DFT results

| Compound | Case | Theory | Remark | Result |
|---|---|---|---|---|
| Te-doped tetragonal ZrO2 (P42/nmc) with 6.25% of the cation sites substituted | zero external stress, random alloy modelled by one Zr30Te2O64 SQS | DFT (r2SCAN) | not checked against measurements | minimum pseudocubic lattice parameter 5.117 angstrom; intermediate edge length of the pseudocubic cell 5.120 angstrom; longest edge of the pseudocubic cell 5.260 angstrom |
| W_6 cluster on α-cristobalite SiO2(101) with 4.9 single silanols per nm² | lowest-energy non-flat-lying structure | r2SCAN+rVV10 | may include a change of the surface itself | minimum W–W distance within the cluster 2.35 angstrom; shortest distance to a surface O atom 2.12 angstrom; cluster net charge from Bader analysis 0.92 e; net Hirshfeld spin moment of the cluster 0.0 μB; adhesion energy relative to the free cluster frozen in its supported geometry (positive = bound) 3.63 eV |